First-principles data

NiMgO$_2$ (No. 166), (10$\bar{1}$4) slab; r2SCAN+U; surface energy 1.11 J m⁻²
Zr$_2$Ca$_3$O$_7$ (No. 36), (100) slab; DFT (r2SCAN); ionization potential 4.92 eV
IrNi$_3$Ge$_4$ (No. 6); DFT (r2SCAN); average energy of a set of vacancies 1.44 eV
stannite-type SnHgCu$_2$Se$_4$, (001) slab; DFT (r2SCAN); r2SCAN-calculated energy of nondissociative adsorption of H$_2$O -0.36 eV
NiCo$_2$V (No. 166), (0001) slab; RPBE; RPBE molecular adsorption energy of H$_2$S -0.25 eV
SnZrO$_4$ (No. 65), (100) slab; band alignment (HSE06, as a correction to r2SCAN); E$_{CBM}$ − E$_{CBM}$(InP) at the HSE06 level -0.43 eV; valence-band discontinuity ΔE$_v$ seen by holes from InP (HSE06 hybrid functional) 2.97 eV; HSE06 limiting barrier height from InP at the most stable surface -0.43 eV
ZrMgN$_2$ (No. 141), face: (1 0 0), atoms: as cut; a search for surface states (r2SCAN); calculated part of the energy gap E$_g$ taken up by surface states 0.11 eV; calculated intrusion of filled surface bands into the bulk gap 0.11 eV; calculated extension of empty surface states into the gap from the conduction band edge 0.00 eV
PrMgGe (I4/mmm), (001) surface; DFT (r2SCAN); surface energy 0.71 J m⁻²